We ran vdW-DF2 on a neutral vanadium vacancy (Vac_{V}) (site 1 of 2) in rhombohedral V2CGe [R3m] (28 atoms/cell) and found that its D(E) averaged from about 0.4 eV below to about 0.4 eV above E_F is 0.609 states/eV per atom.
We ran r²SCAN+SOC on Ge-site Ga (Ga_{Ge}) in hexagonal Ni3BaGe2 [P63/mmc] (1 out of 12) and found that its D(E) averaged from about 0.4 eV below to about 0.4 eV above E_F is 0.610 states/eV per atom.
We ran r²SCAN on tetragonal GaRuZrSc [P4mm] and found that its D(E) averaged from about 0.4 eV below to about 0.4 eV above E_F is 0.356 states/eV per atom.
We ran GGA-PBEsol on orthorhombic Sc3As2 [Pnma] and found that its D(E) averaged from about 0.4 eV below to about 0.4 eV above E_F is 0.817 states/eV per atom.